Simulation summary

Formula & Space group & Case & Theory & Remark & Rigid ΔW_sep per Cu atom (doped minus pure crystal) [eV] & Critical stress σ_c for rigid cleavage, estimated at the r²SCAN peak-stress opening [GPa] & Peak traction change Δσ_max/σ_max,0 relative to the pure crystal (estimated at the r²SCAN peak opening) [%] \\
\hline
Ir (iridium) & Fm3̄m & decohesion at a (111) layer of copper atoms substituting for iridium, Cu areal density 3.91 nm⁻², i.e. 1 per 4 in-plane primitive cells, uncharged cell, interlayer spacing 2.22 Å at the cut & PBEsol on rescaled r2SCAN geometries & not checked against measurements & -0.22 & 41.9 & -6.4 \\